First-principles data

compound, system, theory, remark, "domain-wall step barrier through the defect, easier direction [eV]", barrier to the wall stepping through the defect in the less favorable direction [eV], "overall energy barrier for the domain wall to pass the defect, easier direction [eV]", "E_a for domain-wall motion past the defect (overall, hard direction) [eV]", "barrier to domain-wall motion in the defect-free reference, same wall area [eV]"
indium substituting for aluminum at the 180-degree domain wall on (21-30) in wurtzite AlN, "IDB* structure, kink-kink separation 2.5 cells, kink-mediated wall motion using the existing kinks, defect charge state q = 0, areal density 1/(123 Å²) on the wall", LDA on r²SCAN+rVV10 geometries, not checked against measurements, 1.325, 1.334, 1.620, 1.629, 1.448